First-principles data

Formula	Case	Method	Remark	Electron affinity (from the bulk band edge, mean of both faces) [eV]
unsupported (110) nanosheet comprising 3 cationic layers of c-HfO2 (Fm-3m)	symmetry-restricted, without adsorbates	r2SCAN+rVV10	not checked against measurements; keeps its phase only while its symmetry is held; the k-mesh can miss a band edge	1.32